Calculated properties

| compound | symmetry | system | functional | remark | substitution energy E_sub [eV] |
|---|---|---|---|---|---|
| Cd2SeSO8 | Pm | substitutional Ag impurity at the Cd site (site 2 of 2), on 1 of 4 sublattice sites | DFT (PBE) | - | 2.9 |
| ordered Mg0.4Zn0.6O | R-3m | substitutional Ag impurity at the Zn site (site 2 of 2), on 1 of 12 sublattice sites | DFT (PBE) | - | 3.3 |
| Al5GaAs6 | Pmm2 | substitutional C impurity at the As site (site 1 of 4), on 1 of 12 sublattice sites | DFT-LDA | doubtful: it includes the strain energy of another functional's geometry | 2.3 |
| antiperovskite AlLa3C | - | substitutional Sn impurity at the Al site, on 1 of 8 sublattice sites | revPBE+D3(BJ) | doubtful: it includes the strain energy of another functional's geometry | -1.9 |